Calculated properties

| Formula | Space group | System | Functional | Remark | Result |
|---|---|---|---|---|---|
| AlPd4Ge3 | Cm | (31-1) surface | r2SCAN meta-GGA | - | E_surf 1.03 J m-2 |
| Ga2Ti5C3 | R-3m | - | r2SCAN meta-GGA | - | average volume per atom 12.9 Å^3/atom |
| BaMnB2O5 | P21/c | - | r2SCAN meta-GGA | - | density ρ 4.19 g cm⁻³; energy relative to the most stable decomposition products -6 meV atom⁻¹; cohesive energy per atom 6.23 eV/atom |
| IrBa4O6 | R-3c | - | r2SCAN meta-GGA | - | elongation of the equilibrium crystal shape 1.34; flatness of the equilibrium crystal habit 1; area fraction of the dominant facet family in the Wulff shape 39 %; weighted surface energy of the Wulff shape 0.78 J m-2; formation energy ΔEf for a 5 nm crystallite -2.274 eV/atom; Wadell sphericity of the Wulff polyhedron 0.93 |
| Er4Sb3Se | R-3m | (01-18) surface | r2SCAN+rVV10 | - | electron work function 3.60 eV |
| Hf2CS MAX phase | P63/mmc | - | r2SCAN+rVV10 | - | magnetic moment per atom 0.00 μB per atom |
| Sn2Ni9Nb | P4/mmm | - | r2SCAN meta-GGA | - | average volume per atom 12.4 Å^3/atom |
| Sc5SiSe5 | C2/m | - | r2SCAN meta-GGA | - | density ρ 4.44 g cm⁻³; energy relative to the most stable decomposition products 0 meV atom⁻¹; cohesive energy per atom 5.16 eV/atom; DOS at EF 0.23 per eV per atom |
| Co6Si2B | Imm2 | - | r2SCAN meta-GGA | - | density ρ 7.74 g cm⁻³; cohesive energy per atom 5.12 eV/atom; DOS at EF 0.523 per eV per atom |
| WTa | Cmmm | (110) surface | r2SCAN meta-GGA | - | E_surf 3.35 J m-2 |
| ZnNiPr2 | P21/m | - | r2SCAN meta-GGA | - | K0 49 GPa |
| PbMg15W8O40 | Cm | - | r2SCANh | - | theoretical band gap with SOC 2.62 eV; density ρ 5.70 g cm⁻³; energy relative to the most stable decomposition products 95 meV atom⁻¹ |
| Zn4CdO5 | Cmc21 | - | r2SCAN meta-GGA | - | density ρ 5.98 g cm⁻³; cohesive energy per atom 3.63 eV/atom |
| In3Pt12Ta | P4/mmm | - | r2SCAN meta-GGA | - | E_form -0.56 eV/atom |
| ZnWB4C16N16 | P-3m1 | - | r2SCAN+rVV10 | the magnetic order is undecided | magnetic moment per atom 0.05 μB per atom |
| 2H-silver cobalt oxide | - | (20-21) surface, no spin | r2SCAN+U+rVV10 | may be polar | E_surf 1.81 J m-2 |
| CuC6N5H4 | P-1 | - | HSE06 hybrid DFT | - | theoretical smallest direct gap 3.07 eV |
| Zn24Hg7PbSe32 | Cm | - | HSEsol | - | theoretical energy band gap 1.28 eV |
| Sn3CoFe2 | Cmmm | (010) surface | r2SCAN meta-GGA | - | E_surf 0.97 J m-2 |
| Cd3Dy2 | Cmcm | - | r2SCAN meta-GGA | - | K0 59 GPa |
| GaLaTe2 | P21/m | - | r2SCAN meta-GGA | - | E_form -1.25 eV/atom |
| strontium nickelate | P6322 | - | r2SCAN+U | - | shear modulus of elasticity 50 GPa; Young's modulus 129 GPa |
| PbCaSr | Pnma | - | r2SCAN meta-GGA | - | theoretical energy band gap 0.59 eV |
| Zn3Ni4Mn | P4/mmm | - | r2SCAN meta-GGA | - | maximum local moment m_max 3.66 Bohr magnetons; magnetic polarization J 0.61 T; abs(P(EF)) 13 %; FM stabilisation energy against the most favourable competing order 52 meV per magnetic atom |
| Nb6RuZn | P4/mmm | - | r2SCAN meta-GGA | - | shear modulus of elasticity 44 GPa; Young's modulus 123 GPa |
| Bi6TeO12 | R-3 | - | HSE06 hybrid DFT | - | theoretical smallest direct gap 3.74 eV |
| InZn2NaTe4 | I-42m | - | r2SCAN+rVV10 | - | magnetic moment per atom 0.00 μB per atom |
| Si3C | P-4m2 | - | r2SCAN meta-GGA | - | average volume per atom 14.7 Å^3/atom |
| Ca3Cu3Ga8 | Immm | - | r2SCAN+rVV10 | - | elongation of the equilibrium crystal shape 1.04; flatness of the equilibrium crystal habit 1.002; area fraction of the dominant facet family in the Wulff shape 33 %; weighted surface energy of the Wulff shape 1.19 J m-2; formation energy ΔEf for a 5 nm crystallite -0.260 eV/atom; Wadell sphericity of the Wulff polyhedron 0.96 |
| scheelite-type NaTcO4 | I41/a | (101) surface, atoms: as cut, against: water | r2SCAN+rVV10 | - | depth of the valence band maximum below the vacuum level in semilocal DFT 6.12 eV; electron affinity χ from a semilocal functional 3.05 eV |
| PdRu2Nb4Te12 | C2/m | (20-1) surface | r2SCAN+rVV10 | - | electron work function 5.07 eV |
| Ga2Pd8Te | Imma | - | r2SCAN meta-GGA | - | E_form -0.46 eV/atom |